{"formula": "α-AlF3(01-12) with one added AlF3 unit", "case": "reaction Al* + 3 F* + NMe3(g) → AlF3(NMe3)(g) at the added Al atom (originally bonded to 5 F), 1.92 nm² cell", "xc": "rev-vdW-DF2//r²SCAN+rVV10", "remark": "not checked against measurements", "overall ΔE per removed atom [eV]": 0.95}